Simulation summary

formula & case & theory & remark & Zr 3d5/2 core-level shift with respect to the substrate line [eV] \\
\hline
hydroxylated (-111) face of monoclinic-phase ZrO₂ bearing 4.5 bridging OH groups per square nanometer & surface Zr atom (bonded to 6 O, and to Cl of the adsorbate; 1.3 Å below the adsorbate-free surface's top heavy atom) beside the adsorbed product of the step O-H* + AlMe2Cl → O-AlMeCl* + CH4, at a coverage of 0.75/nm² & HSE06 ΔSCF on r2SCAN+rVV10 geometries & its lab check passed, but had no case like this; the product may have lower forms; less sure for a transition metal in a compound & 0.44 \\